Calculated properties

G0W0@ωB97X-D3(BJ)//ωB97X-D3(BJ) predicts that gaseous RuF2Cl (name: chlorodifluororuthenium) (remark: not checked against measurements) has a binding energy of occupied level 7 (counted from the highest, with levels of like energy grouped) of 12.7 eV, a binding energy of occupied level 8 (counted from the highest, with levels of like energy grouped) of 12.9 eV, a binding energy of occupied level 9 (counted from the highest, with levels of like energy grouped) of 13.5 eV, a binding energy of occupied level 10 (counted from the highest, with levels of like energy grouped) of 13.7 eV, a binding energy of occupied level 11 (counted from the highest, with levels of like energy grouped) of 14.5 eV and a binding energy of occupied level 12 (counted from the highest, with levels of like energy grouped) of 14.6 eV.

G0W0@ωB97X-D3(BJ)//ωB97X-D3(BJ) gives gaseous Ir(C5Me5)(CO) (name: carbonyl(pentamethylcyclopentadienyl)iridium) (remark: not checked against measurements; a ground state's spin is unsure) a binding energy of occupied level 7 (counted from the highest, with levels of like energy grouped) of 9.0 eV, a binding energy of occupied level 8 (counted from the highest, with levels of like energy grouped) of 9.0 eV, a binding energy of occupied level 9 (counted from the highest, with levels of like energy grouped) of 9.4 eV, a binding energy of occupied level 10 (counted from the highest, with levels of like energy grouped) of 9.7 eV, a binding energy of occupied level 11 (counted from the highest, with levels of like energy grouped) of 10.2 eV and a binding energy of occupied level 12 (counted from the highest, with levels of like energy grouped) of 12.0 eV.